Calculated properties

gas-phase dissociation LaCl2(NEt2)⁺ → LaCl(NEt2) + Cl⁺ by ωB97M-V//ωB97X-D3(BJ) (remark: not checked against measurements) => dissociation energy at 0 K 11.05 eV
gas-phase dissociation SbH2(NHtBu)⁺ → SbH(NHtBu)⁺ + H by ωB97M-V//ωB97X-D3(BJ) (remark: not checked against measurements; the ion is at best metastable) => dissociation energy at 0 K 1.58 eV
the product complex of the gas-phase protolysis Ti(N(CH3)2)2Cl2 + HCOOH → Ti(N(CH3)2)(HCOO)Cl2 + HN(CH3)2, singlet by ωB97X-D3(BJ) => H-N distance (bond that the reaction forms) 1.02 Å, H-N Mayer bond order (bond that the reaction forms) 0.94
HNMe2 adsorbed on hydroxylated α-Al2O3(1-102), with 4.1 terminal OH and 4.1 bridging OH per nm², molecularly adsorbed at 0.82 per nm² by HSE06-D3//r2SCAN+rVV10 (remark: not checked against measurements) => adsorption energy (negative if bound) -1.62 eV
Mg3CdTe4 (P-43m), C on Cd's site, an ordered alloy, with the pure elements as reservoirs by HSE (remark: not checked against measurements) => formation energy with Fermi level in mid gap 6.46 eV, most stable charge with Fermi level in mid gap 0.00 e, formation energy with Fermi level at valence band top (charge +2) 4.81 eV, formation energy with Fermi level at valence band top (charge +1) 5.44 eV, formation energy with Fermi level at valence band top (charge 0) 6.46 eV, formation energy with Fermi level at valence band top (charge -1) 8.60 eV
the gas-phase ligand exchange IrCl(CO)3 + Si2H6 → IrH(CO)3 + SiH3SiH2Cl by ωB97X-D3(BJ) => Ir-Cl distance (reacting bond in the first reactant) 2.33 Å, Ir-Cl Mayer bond order (reacting bond in the first reactant) 0.75, Hirshfeld charge on the Ir in the first reactant 0.00 e, Si-H distance (reacting bond in the second reactant) 1.49 Å, Si-H Mayer bond order (reacting bond in the second reactant) 0.95, Hirshfeld charge on the Si at the reaction site in the second reactant 0.2 e
fluorinated wurtzite ZnO(10-10) slab, 11.9 F per nm², C atom (bonded to H and 2 O) of intact adsorbed HCOOH, coverage 0.75 × 10¹⁴ cm⁻² by r2SCAN ΔSCF on r2SCAN+rVV10 geometries (remark: not checked against measurements; the surface is metastable, as it has a lower form; at best metastable, as a reacted form is lower; less sure, as electrons probably drifted into a level that the hole pulls down) => core-level C 1s binding-energy shift (relative to C bonded to H and 2 O in gaseous HCOOH) -0.14 eV, final-state (screening) part of the C 1s shift (relative to C bonded to H and 2 O in gaseous HCOOH) -1.95 eV
monoclinic hafnia, nearest-neighbor Ba_Hf–F_O pair, O sublattice position coordinated by 3 Hf atoms, mean separation 2.08 Å, total spin magnetization 0 μB (charge state +1), 1 μB (charge state 0) by r²SCAN (remark: one charge is never the lowest (negative U)) => mass-weighted displacement ΔQ between the charge states (+1/0) 5.01 amu^½ Å, largest displacement of an atom between the charge states (+1/0) 0.47 Å
ZnInGaO4 (R3m), Co on In's site, ordered model, charge +1, 1 unpaired electron by GGA-PBEsol (remark: its small supercell probably lowers the symmetry; sensitive to a small gap between the defect's levels) => stretching force constant between Co and O (the 4 nearest O) 3.6 eV/Å², stretching force constant between Co and O (the 5th nearest O) 2.7 eV/Å², stretching force constant between Co and O (the 6th nearest O) 3.2 eV/Å²
TaSi2 (P6222), S migration by the interstitial mechanism, at rest S takes a site of Si and pushes that atom out by PBEsol on rescaled r2SCAN geometries (remark: not checked against measurements; reaching this path from the most stable site may cost more) => migration barrier for diffusion in three dimensions (without zero-point energy) 0.74 eV, migration barrier for diffusion in three dimensions (with zero-point energy from r2SCAN) 0.74 eV
nitrided SiO2 on the polar faces of 4H-SiC, N atom (bonded to 1 H at 1.03 Å and 3 Si at 1.86 to 1.96 Å; bonded to the added H; 1.2 Å into the amorphous SiO2 from the interface at the Si face (0001) of 4H-SiC) at interstitial H (charge +1; 1.4 Å into the amorphous SiO2 from the interface at the Si face (0001) of 4H-SiC) in a stack by HSE06 ΔSCF (remark: atoms' shifts narrowly missed their lab check; one small model of the interface) => core-level N 1s binding-energy shift (relative to the same atom without the defect) 2.66 eV
otherwise clean InN(10-10), reaction C2H5* + H* → C2H6(g) (recombinative desorption) at two top atoms that face each other across a trough (In-C2H5 and N-H), 1.61 nm² cell by r2SCAN+rVV10 => zero-point correction to the activation barrier (from the start of the path) -0.14 eV, zero-point correction to the reaction energy (to the separated products) -0.02 eV
an O vacancy with added F near the interface of amorphous Al2O3 on amorphous SiO2, 2.6 Å into the amorphous Al2O3 from interface 1 by HSE (remark: one site in one model; a nearby site is lower; a lower state of another sort isn't counted; a lower structure may be missing; not checked against measurements) => binding energy (positive if bound) relative to a free F atom (Fermi level at the VBM of amorphous Al2O3) 3.78 eV, binding energy (positive if bound) relative to a free F atom (Fermi level at mid-gap of amorphous Al2O3) 6.50 eV
HF2⁻-induced Ge-H bond rupture in the Ge(GeH3)3-H germanium cluster, with NH4⁺, in water, 3 additional explicit water molecules, 1 M preassociated etchant, direct pathway without adduct formation by LC-ωPBE-D3(BJ)/SMD//B3LYP-D4 (remark: this method missed its lab check) => Gibbs energy of the reactant complex relative to the separated reactants (25 °C) 14.9 kJ/mol, Gibbs energy of the transition state relative to the separated reactants (Ge-F forms, Ge-H breaks and H transfer, 25 °C) 135.9 kJ/mol, Gibbs energy of the product complex relative to the separated reactants (25 °C) 23.0 kJ/mol
an N vacancy near the interface of Al2O3 on GaN(0001), 0.9 Å into the GaN from interface 2, the N face, (000-1), of GaN against Al2O3 by HSE (remark: one site in one model; a lower state of another sort isn't counted; this method missed its lab check) => transition level above valence band of GaN (+3/+1) 0.78 eV
removal of NH2 from gaseous Mn(NH2)(CO)3 to leave Mn(CO)3 by ωB97M-V//ωB97X-D3(BJ) (remark: not checked against measurements; unsure, as CCSD(T) disagrees; the double hybrid and the other functionals disagree) => bond dissociation energy at 0 K 3.29 eV